DFT results

| Formula | Symmetry | Case | Functional | Ionization energy [eV] |
|---|---|---|---|---|
| CrMoO3 | P-3 | (01-12) surface | r²SCAN+U | 4.70 |
| MnSnO4 | I41md | (100) surface | r²SCAN+U | 7.22 |
| lithium tin nitride LiSn2N3 | Cmc21, No. 36 | (110) surface | r2SCAN | 5.60 |
| Sr8Ru4WTeO24 (001) | C2/m, No. 12 | - | r2SCAN | 4.18 |
| lanthanum palladium arsenide La2PdAs2 | P63/mmc, No. 194 | (11-28) surface | r2SCAN | 3.38 |
| Sr6Sn2NF (111) | Fm-3m, No. 225 | - | r²SCAN+rVV10 | 3.02 |
| gurimite (barium orthovanadate) | - | (0001) surface | r2SCAN | 4.71 |
| sodium tungsten oxide Na6WO6 | R-3, No. 148 | (10-11) surface | r2SCAN | 3.36 |